- Mg3GaC in Pm-3m: r2SCAN meta-GGA mean density of states in a window of roughly ±0.2 eV centred on E_F 0.326 states/eV per atom, ħω_p (directional average) 6.002 eV, orientation-averaged ρλ product 11.94 10⁻¹⁶ Ω m²